{"compound": "Ca2Al3", "space_group": "Fdd2, no. 43", "method": "DFT-PBEsol", "elastic Debye temperature [K]": 411.8}
{"compound": "PtSiP2", "space_group": "P-4m2, no. 115", "method": "DFT-PBEsol", "elastic Debye temperature [K]": 314.0}
{"compound": "CaLa2AuAl3Ge2", "space_group": "Amm2", "method": "DFT-PBEsol", "elastic Debye temperature [K]": 301.7}
{"compound": "LaAgOSe", "space_group": "P4/nmm", "method": "vdW-DF2", "elastic Debye temperature [K]": 246.5}
{"compound": "GaAlPAs", "space_group": "R3m, no. 160", "method": "DFT-r2SCAN", "elastic Debye temperature [K]": 424.8}
{"compound": "NbVMo", "space_group": "P3m1", "method": "DFT-PBEsol", "elastic Debye temperature [K]": 362.0}
{"compound": "CsRbNa2S2", "space_group": "P4mm, no. 99", "method": "SG4", "elastic Debye temperature [K]": 206.2}
{"compound": "BaAg2Ga", "space_group": "R-3m, no. 166", "method": "DFT-HSE06", "elastic Debye temperature [K]": 178.8}
{"compound": "WIr", "space_group": "P4/mmm", "method": "DFT-r2SCAN", "elastic Debye temperature [K]": 422.8}
{"compound": "In2SnGeTe4", "space_group": "P2/m, no. 10", "method": "DFT-HSE06", "elastic Debye temperature [K]": 182.3}
{"compound": "KBiF4", "space_group": "I41/amd", "method": "DFT-PBEsol", "elastic Debye temperature [K]": 281.3}
{"compound": "BeCd2Zn3Te6", "space_group": "P3m1", "method": "DFT-PBEsol", "elastic Debye temperature [K]": 204.4}
{"compound": "Ba2CaPbS4", "space_group": "P2/m", "method": "DFT-PBEsol", "elastic Debye temperature [K]": 265.3}
{"compound": "GaBNP", "space_group": "Pmc2_1, no. 26", "method": "PET-OMAD-S (machine-learned potential)", "elastic Debye temperature [K]": 682.0}
{"compound": "LuIn2AuO6", "space_group": "P-1, no. 2", "method": "DFT-PBEsol", "elastic Debye temperature [K]": 338.8}
{"compound": "Ag2SnCdCl6", "space_group": "R3", "method": "DFT-PBEsol", "elastic Debye temperature [K]": 147.2}